{"formula": "(101̄0) delafossite CuInO₂ surface", "case": "5.7 Å film", "xc": "PBEsol", "workfunction [eV]": 5.59}
{"formula": "(010) ZrTa₄C₅ surface", "sg": "Immm, No. 71", "case": "9.0 Å film", "xc": "PBE", "average DOS within approximately ±0.2 eV of the Fermi level [states/eV per atom]": 0.304}
{"formula": "ordered AlP₀.₅As₀.₅", "sg": "Pm, No. 6", "xc": "GFN1-xTB (tight binding)", "atomic volume [A^3/atom]": 21.5}
{"formula": "(100) ordered ZnS₀.₆Te₀.₄ surface", "sg": "C2, No. 5", "case": "4.5 Å film", "xc": "r2SCAN", "remark": "doubtful: it includes the strain energy of another functional's geometry", "specific surface energy [J/m^2]": 0.60}
{"formula": "Cd3ZnSe2S2", "sg": "Pmm2", "xc": "LDA", "ΔH_mix relative to Cd₃ZnSe₄ (Pmm2) and Cd₃ZnS₄ (Pmm2) [meV atom⁻¹]": 8.084}
{"formula": "Cd5ZnSSe5", "sg": "P3m1", "case": "neutral Cd vacancy (site 3 of 5), 36-atom cell", "xc": "PBE+D3(BJ)", "remark": "doubtful", "total spin moment per cell [μ_B]": 0.473, "maximum spin magnetic moment on a single atom [μ_B]": 0.102}
{"formula": "Cd₆TeSSe₄", "sg": "Cm, No. 8", "xc": "Stillinger-Weber (force field)", "shear sound speed (polycrystalline) [km s⁻¹]": 2.298, "Debye characteristic temperature from elastic data [K]": 250.0}
{"formula": "TiSn₃S₄Se₄", "sg": "C2/m, No. 12", "xc": "WC", "average DOS within approximately ±0.4 eV of the Fermi level [states/eV per atom]": 0.306}
{"formula": "(0001) C40 TaSi₂ surface", "case": "11.0 Å film", "xc": "PBEsol", "average DOS within approximately ±0.2 eV of the Fermi level [states/eV per atom]": 0.735}
{"formula": "(112̄0) ordered Mg₀.₂Zn₀.₈S₀.₂Se₀.₈ surface", "sg": "R3m, No. 160", "case": "8.0 Å film", "xc": "HSE06", "calculated band gap [eV]": 3.22}
{"formula": "ordered Zn₀.₇₅Cd₀.₂₅S", "sg": "P4̄3m, No. 215", "xc": "Stillinger-Weber (force field)", "atomic volume [A^3/atom]": 21.1}
{"formula": "(112̄0) ordered Mg₀.₅Zn₀.₅O surface", "sg": "P6̄m2, No. 187", "case": "7.0 Å film", "xc": "PBE", "remark": "doubtful: it includes the strain energy of another functional's geometry", "specific surface energy [J/m^2]": 0.99}
{"formula": "baddeleyite-type TiO₂", "xc": "PBEsol", "unit-cell parameter a [Å]": 4.784, "cell parameter along the b axis [Å]": 4.866, "length of lattice vector c [Å]": 5.004}
{"formula": "MgZn2S3", "sg": "R3m", "xc": "r2SCAN+rVV10", "calculated band gap [eV]": 2.97}
{"formula": "HfSnO₄", "sg": "Cmmm, No. 65", "case": "neutral Sn-on-Hf antisite (Sn_Hf), 24-atom cell, from the pure elements", "xc": "PBEsol", "remark": "doubtful", "E_form [eV]": 5.71}
{"formula": "(010) ordered Ta₀.₅Nb₀.₅P surface", "sg": "Pc, No. 7", "case": "9.4 Å film", "xc": "WC", "remark": "doubtful: it includes the strain energy of another functional's geometry", "specific surface energy [J/m^2]": 2.63}
{"formula": "In2AlSb2As", "sg": "P3m1", "case": "(11-20) surface, 8.9 Å film", "xc": "PBEsol", "ionization energy [eV]": 4.84}
{"formula": "zinc-blende GaP", "sg": "F4̄3m, No. 216", "case": "neutral P interstitial (Pᵢ), 32-atom cell", "xc": "PBE", "calculated largest energy gap near the Fermi level [eV]": 0.830, "calculated electronic gap between occupied and empty levels [eV]": 0.000, "measured": "GaP (F-43m): band gap 2.24 eV (p-type)"}
{"formula": "(101) rutile-type SiO₂ surface", "case": "4.5 Å film", "xc": "PBEsol", "mean nearest-neighbor separation [Å]": 1.615, "height difference between the highest and lowest nuclei in the film [Å]": 3.796, "smallest interatomic separation [Å]": 1.612}
{"formula": "(0001) beta-Si₃N₄ surface", "case": "5.8 Å film", "xc": "PBEsol", "specific surface energy [J/m^2]": 2.77, "measured": "Si3N4 (phase not stated): mean surface energy 1.8 J/m² (clean powder surface)"}
{"formula": "BaHg", "sg": "Pm3̄m, No. 221", "case": "neutral Hg-site vacancy (V_Hg), 32-atom cell", "xc": "r2SCAN", "average DOS within approximately ±0.4 eV of the Fermi level [states/eV per atom]": 0.798}
{"formula": "RhAl₃", "sg": "Pm3̄m, No. 221", "case": "neutral H at an interstitial site (Hᵢ), 32-atom cell, Al-rich", "xc": "PBE", "remark": "doubtful: it includes the strain energy of another functional's geometry", "E_form [eV]": 1.22}
{"formula": "Be₅O₄S", "sg": "R3m, No. 160", "case": "S-site Se (Se_S), 1 in 4", "xc": "vdW-DF2", "remark": "doubtful: it includes the strain energy of another functional's geometry", "ΔE_sub [eV]": 2.61}
{"formula": "(112̄0) HfTaN₂ surface", "sg": "P6̄m2, No. 187", "case": "7.6 Å film", "xc": "PBE", "average DOS within approximately ±0.2 eV of the Fermi level [states/eV per atom]": 0.541}
{"formula": "θ-Al₂O₃", "xc": "MACE-MPA-0 (machine-learned potential)", "heat of formation [eV atom⁻¹]": -3.16, "measured": "Al2O3 (phase not stated): formation enthalpy -1676 kJ/mol (298.15 K)"}
{"formula": "In₅GaP₆", "sg": "P4̄m2, No. 115", "case": "neutral Ga-on-In antisite (Ga_In) (site 1 of 3), 24-atom cell", "xc": "PBEsol", "mean radial displacement of the defect's first coordination shell (positive outward) [Å]": -0.139, "maximum host-atom displacement [Å]": 0.146}
{"formula": "ordered InP₀.₂₅As₀.₅Sb₀.₂₅", "sg": "Pm, No. 6", "case": "neutral Sb interstitial (Sbᵢ), 32-atom cell", "xc": "PBE+D3", "calculated electronic gap between occupied and empty levels [eV]": 0.000}
{"formula": "PdPtGeSi", "sg": "Pmn2₁, No. 31", "xc": "PBE", "atomic volume [A^3/atom]": 16.1}
{"formula": "InGaNAs", "sg": "R3m, No. 160", "case": "neutral As-on-In antisite (As_In), 28-atom cell, from the pure elements", "xc": "PBE", "E_form [eV]": 2.05}
{"formula": "ordered SnS₁.₅Se₀.₅", "sg": "Pmc2₁, No. 26", "xc": "MACE-MPA-0+D3(BJ) (machine-learned potential)", "atomic volume [A^3/atom]": 22.9}
{"formula": "(001) NaSb surface", "sg": "P2₁/c, No. 14", "case": "16.4 Å film", "xc": "LDA", "calculated direct band gap [eV]": 0.755, "measured": "bulk NaSb (P21/c): band gap 0.82 eV"}
{"formula": "diamond-cubic Ge", "sg": "Fd-3m", "case": "(111) surface, 6.6 Å film, hydrogen-capped", "xc": "PBE", "ionization energy [eV]": 4.68}